DFT results

| compound | system | method | remark | Bader charge of the adsorbate, summed over its original atoms [e] | ΔΦ [eV] |
|---|---|---|---|---|---|
| InMe3 adsorbed on bare Ru(0001) | coverage 0.99 per nm², reacted: split into InCH3 (on Ru) and 2 × CH3 (on Ru), 2 In-C bonds opened | r²SCAN+rVV10 | - | -0.32 | -1.01 |
| H$_{2}$ on the bare Ta-terminated θ-TaN(0001) surface | coverage 1.12 per nm², reacted: split into 2 × H (on Ta), 1 H-H bond opened | r²SCAN+rVV10 | the surface is metastable, as it has a lower form | -1.33 | -0.05 |
| InMe3 adsorbed on bare Rh(111) | coverage 1.01 per nm², reacted: split into InCH3 (on Rh) and 2 × CH3 (on Rh), 2 In-C bonds opened | r²SCAN+rVV10 | - | 0.03 | -1.07 |